Calculated properties

[HSE06-D3(BJ)//r2SCAN+rVV10] fivefold-coordinated site on the α-AlF₃ (011̄2) surface, reaction Al(Me2amd)2* + F* → Al vacancy + AlF(Me2amd)2(g) (Me2amd = N,N'-dimethylacetamidinate) at a top Al atom (originally bonded to 5 F), 1.92 nm² supercell (remark: not checked against measurements; a state may be metastable): desorption energy (E_des) of the etch product = 4.36 eV